First-principles data

At the GGA-PBEsol level, RbK₂TeF (P4/mmm) shows a mean atomic volume of 30.0 Å3/atom.
According to r²SCAN, Ta₆O (C2/m) (+1.2% biaxial strain parallel to (001)) has a mean atomic volume of 16.5 Å3/atom.